Simulation summary

1. Ti2V (Cmcm): MACE-MPA-0 (machine-learned potential) enthalpy of formation 0.11 eV per atom
2. MgScPtAu (F-43m, #216): DFT (r2SCAN) enthalpy of formation -0.95 eV per atom
3. In2O (P63mc): optB86b-vdW (remark: doubtful: it includes the strain energy of another functional's geometry) enthalpy of formation -0.77 eV per atom
4. Hf4RhGa (P4/mmm, #123): PET-MAD-S 1.6 (machine-learned potential) enthalpy of formation -0.49 eV per atom